Simulation summary

With DFT-r2SCAN, we obtain for one Ar atom captured by the Rh monovacancy in RhAl (space group Pm-3m) (Ar coordination: 8 Al + 6 Rh) a vibrational energy ħω of Ar in the fixed host (lowest of three modes) of 26 meV, a vibrational energy ħω of Ar in the fixed host (middle of three modes) of 26 meV and a vibrational energy ħω of Ar in the fixed host (highest of three modes) of 26 meV.